Q: What does DFT (r2SCAN) give for a Ga atom (neighbours O at 1.80, 1.80, 1.88 and 1.91 Å; nearest metal Zn at 2.97 Å; 2.62 Å from the defect) at an O vacancy (charge +2; the missing O was bonded to 2 In and 1 Ga; nearest metals In at 2.1 Å, In at 2.5 Å, Ga at 2.6 Å, Ga at 3.2 Å and Zn at 3.6 Å) in amorphous InGaZnO4 with a low mass density of 5.53 g cm⁻³ (remark: not checked against measurements; a learned potential made the glass; includes a lasting rearrangement of the glass; without the cell's charged background, about 0.2 eV higher per unit of positive charge; with the core hole its sign may differ)?
A: The initial-state Ga 1s binding-energy shift (relative to its element's mean in the defect-free film) is 0.18 eV and the initial-state Ga 1s binding-energy shift (relative to the same atom without the defect) is 0.65 eV.

Q: What does RPBE//rev-vdW-DF2 give for the reaction Co(acac)3* → Co(acac)2* + acac* on Co/Si-terminated CoSi(100) (acac: acetylacetonate) (remark: no saddle, and the path may rise further)?
A: The energy of the proposed path's top relative to the gas-phase reactant is 1.28 eV.

Task: estimate the DFT (r2SCAN) result for Ag vacancy in Ag (Fm-3m).
Answer: relaxation volume (216-site supercell) -5.8 Å³ and distance from the vacant site to the nearest Ag atom 2.86 Å

Q: What does r²SCAN+rVV10 give for zinc blende GaN with Zn on 6.25% of the cation sites and Mo on 2.08% of the cation sites (stress-free, one quasi-random Ga44Zn3MoN48 cell)?
A: The volume per cation site is 22.80 Å³.

Q: What does rev-vdW-DF2//r²SCAN+rVV10 give for the reaction Hf(MeCp)2Me(OMe) → C14H19HfO* + H* (by C-H scission; Hf(MeCp)2Me(OMe) = methoxo(methyl)bis(methylcyclopentadienyl)hafnium) at a full inhibitor layer of (dimethylamino)trimethylsilane (bound by SiMe3(NMe2) → SiC5H14N* + ½ H2; 2.0 per nm²) on bare W(110) slab (supercell area of 1.48 nm²) (remark: not checked against measurements; the inhibitors move aside, over an unknown barrier; the top may be a constrained point on the way into the layer)?
A: The transition-state energy (relative to the separated reactants) is 0.42 eV and the shift of the transition-state energy by the inhibitor (inhibited less uninhibited surface, each at its best site) is 2.81 eV.

Task: estimate the LDA on r²SCAN geometries result for shear displacement of 1/2[110] across the (001) slip plane in C (carbon) (#227) (slip between atomic layers separated by 0.89 Å) (remark: not checked against measurements).
Answer: unstable stacking fault energy (relaxed only along the normal) 15818 mJ/m²

Task: estimate the RPBE-D3//r²SCAN+rVV10 result for adsorption of In(acac)3 on hydroxylated α-Al2O3(0001) carrying 15.3 bridging OH per nm² (adsorbed as the whole molecule, 0.73 per square nanometre) (remark: not checked against measurements).
Answer: adsorption energy (negative if bound) -1.70 eV

Q: What does r²SCAN-D4//ωB97X-D3(BJ) give for the gas-phase ion-pair formation e⁻ + SiMe3(nPr) → SiMe2(nPr)⁺ + CH3⁻ + e⁻ (remark: not checked against measurements)?
A: The thermochemical threshold energy at 0 K is 9.86 eV.

Q: What does r²SCAN+rVV10 give for Sc-doped polar orthorhombic ZrO2 (Pca2₁) with Sc on 6.25% of cation sites and charge-compensating vacancies on 1.56% of O sites (+1% biaxially strained (001) film, disorder represented by a single Zr30Sc2O63 SQS, concerted polarization flip via Pbcm as the oxygens pass between cations from one side of their plane to the other) (remark: not checked against measurements)?
A: The switching barrier is 136.7 meV per formula unit, the energy of the reversed state relative to the start, with the dopants left in place is 1.6 meV per formula unit and the spontaneous polarization (half the charge switched along c) is 67.5 μC/cm².

Q: What does PBE0-D3(BJ)//ωB97X-D3(BJ) give for the dissociative (e,2e) ionization of gas-phase Mo(OH)4 to OH⁺ and neutral Mo(OH)3 (remark: not checked against measurements)?
A: The thermochemical threshold energy at 0 K is 16.47 eV.

Task: estimate the rev-vdW-DF2//r²SCAN+rVV10 result for the reaction SiH3Me → SiH2Me* + H* (SiH3Me = methylsilane) on amorphous HfO2 with 6.7 OH per nm² (1.19 nm² cell) (remark: not checked against measurements; one patch of a glass that a learned potential made; the product is barely a minimum).
Answer: reaction energy (from the separated reactants to the adsorbed products) 0.45 eV

Task: estimate the RPBE//r²SCAN+rVV10 result for the reaction O(surface) + Cl2(g) → 2 Cl(surface) + 1/2 O2(g) on initially bare rutile SnO2(110), after replacing 2.3 O per nm² by 2 Cl each (1.29 nm² cell) (remark: not checked against measurements; sensitive to the slab's thickness).
Answer: mean reaction energy (from zero up to this coverage) -0.76 eV

Task: estimate the transition-state theory on r²SCAN+rVV10 result for HfCl4 adsorbed on a full inhibitor layer of 3-hexyne (bound by hexyne + H* → C6H11*; 2.7 per nm²) on amorphous MoO3 with 4.1 OH per nm² (a model of molybdenum's native oxide) (1.46 nm² cell, gas at 10 Pa) (remark: not checked against measurements; one patch of a glass that a learned potential made; with estimated vibrations).
Answer: log10 of the equilibrium fractional coverage by the intact molecule, ignoring reactions (250 °C) -4.2

Task: estimate the DFT (r2SCAN) result for a Zn atom (bonded to 4 O; to 5 O without the defect; 3.51 Å from the defect) at an O vacancy (charge +2; the missing O was bonded to 1 In, 1 Ga and 1 Zn; nearest metals In at 2.3 Å, Zn at 2.5 Å, Ga at 2.7 Å, In at 3.4 Å and In at 3.5 Å) in amorphous In-Ga-Zn oxide (In:Ga:Zn = 1:1:4) (remark: such values missed their lab check; a learned potential made the glass).
Answer: quadrupole coupling C_Q of ⁶⁷Zn 9.6 MHz and field-gradient asymmetry η 0.24

Q: What does DFT (r2SCAN) give for Pt8In2As (#123)?
A: The lattice constant a is 4.007 Å and the lattice constant c is 11.191 Å.
As measured, Pt8In2As (P4/mmm) has a = 3.987, c = 11.079 Å (tetragonal).

Q: What does r²SCAN+rVV10 give for HNMe2 adsorbed on bare Co(0001) (coverage 1.19 per nm², intact)?
A: The shortest bond from adsorbate N to surface Co is 2.12 Å and the largest change in C-N bond length on adsorption is 0.022 Å.